DFT results

Q: What does PBEsol on HSE06 geometries give for substitutional Ru on the Ga site in wurtzite gallium mononitride (charge 0, spin 1/2, about Cs symmetry, nucleus: Ga with 4 N at 1.95 to 1.96 Å, 3.24 Å from the atom with the most spin, mean of 2 alike)?
A: The nuclear quadrupole coupling constant (NQCC) of gallium-69 is 4.39 MHz and the Voronoi atomic spin population ρ is 0.006 electrons.

Q: What does r2SCAN on HSE06 geometries give for the complex formed by substitutional Li on the Ga site and a vacancy on the O sublattice in monoclinic gallium sesquioxide (charge +2, spin 1, on the Ga site with 4 O at a mean 1.84 Å and the O site with 3 Ga at a mean 1.91 Å, about Cs symmetry, nucleus: Ga with 4 O at 1.83 to 1.87 Å, 3.31 Å from the atom with the most spin, mean of 2 alike)?
A: The nuclear quadrupole coupling constant (NQCC) of gallium-69 is 17.8 MHz and the Voronoi atomic spin population ρ is -0.002 electrons.